Computed values

- K3TiCl6 in P21/c: r2SCAN+U+rVV10 energy above the convex hull 0.0 meV atom⁻¹, ρ<sub>calc</sub> 2.36 g/cm³
- tetragonal Hf3 Pt12 Zr1 in P4/mmm: r²SCAN wavelength of the reflectance dip 530 nm, reflectance R(λ<sub>dip</sub>) 52 %
- tetragonal Bi1 Ca1 Sc1 in I4/mmm: r2SCAN+rVV10 D(E<sub>F</sub>) 0.46 per eV per atom
- monoclinic K<sub>2</sub>Co(CO<sub>3</sub>)<sub>2</sub>·4H<sub>2</sub>O in P2<sub>1</sub>/c: r2SCAN+U+rVV10 shifted to the HSE06 gap long-wavelength index of refraction 1.56, electronic dielectric constant 2.42, refractive index at a wavelength of 589 nm 1.57, birefringence Δn at long wavelengths 0.059, birefringence Δn at 589 nm 0.062, V<sub>d</sub> 65